Task: estimate the HISS result for V_O + F near the interface of a-ZrO2 on a-Al2O3 (0.1 Å into the amorphous Al2O3 from interface 1) (remark: one site in one model; the glass itself may hold the carrier; involves a charge at which the stack's own anions bond to each other; the same calculation in HSE06 missed its lab check).
Answer: defect level (+3/+2) above E_V of a-ZrO2 0.64 eV

Q: What does HISS give for an O vacancy near the interface of amorphous ZrO2 on amorphous SiO2 (4.1 Å into the amorphous SiO2 from interface 2, at a site bonded to 2 Si) (remark: one site in one model; a metastable level in HSE06; the same calculation in HSE06 missed its lab check)?
A: The defect level (+1/0) above E_V of a-ZrO2 is 1.81 eV.